Calculations on the reaction WF6 → WF5* + F* (dissociative adsorption) on bare GaN(10-10) facet (0.99 nm² cell) with r²SCAN+rVV10 yield a length of the new W-N bond in the product of 1.91 Å and a length of the new F-Ga bond in the product of 1.76 Å.

With r²SCAN+rVV10, we obtain for the reaction O-WF5* + Me2NNH2 → O-WF4(NHNMe2)* + HF (co-reactant's ligand exchange; following O-H* + WF6 → O-WF5* + HF; the grafted W is bonded to one O of the surface) on α-cristobalite SiO2(101) surface with 4.9 single silanol groups/nm² (1.63 nm² cell) a length of the new W-N bond in the product of 1.97 Å and a length of the new H-O bond in the product of 0.97 Å.